Simulation summary

Compound & Case & Method & Remark & Result \\
\hline
substrate-free HfO$_2$ film with a thickness of 8 cation layers, cut parallel to the (011) plane of the polar Pca21 crystal & polar axis c, at +3% biaxial strain, with 1 × (OH⁻ added on the positive face and H⁺ added on the negative face) per 39 Å² cell & one-shot HSE06 on r2SCAN+rVV10 orbitals and geometries & not checked against measurements; sensitive to the arrangement of H; the k-mesh can miss a band edge & electron affinity (from the bulk band edge, polarization's positive face) 2.16 eV; electron affinity (from the bulk band edge, polarization's negative face) 0.35 eV \\
gas-phase dissociative ionization e⁻ + TaCl5(SMe2) → TaCl4(SMe2)⁺ + Cl + 2 e⁻ & - & PBE0-D3(BJ)//ωB97X-D3(BJ) & not checked against measurements & thermochemical threshold energy at 0 K 10.18 eV \\
bare W(110) & MoCl5 adsorbed on a full inhibitor layer of 2,2,6,6-tetramethyl-3,5-heptanedione (enol) (bound by Hthd → C11H19O2* + ½ H2; 1.3 per nm²), 1.48 nm² cell & transition-state theory on optB88-vdW//r2SCAN+rVV10 & not checked against measurements; with estimated vibrations & Arrhenius activation energy of molecular desorption (400 °C) 2.48 eV; log10 of the rate constant of molecular desorption in s⁻¹ (250 °C) -5.3; log10 of the rate constant of molecular desorption in s⁻¹ (400 °C) 0.1; log10 of the rate constant of molecular desorption in s⁻¹ (550 °C) 3.5 \\
wurtzite ZnO & F$_{\mathrm{O}}$-Sn$_{\mathrm{Zn}}$ pair, charge +1, atom: F with 3 Zn at 2.06 Å and 2 O at 2.64 to 2.65 Å, part of the defect & DFT (r2SCAN) & - & Bader charge of F (ground state) -0.82 e \\